DFT results

C (space group Fd-3m), N on C's site, neutral, 1 unpaired electron / PBEsol (remark: from a small supercell, whose images affect the defect strongly) / distance between N and its 3 nearest C neighbours: 1.47 Å / stretching force constant between nitrogen and each of its 3 nearest carbon atoms: 15.0 eV/Å² / distance between N and its 4th closest C neighbour: 2.01 Å / bond-stretching force constant k between N and its 4th closest C atom: 7.2 eV/Å²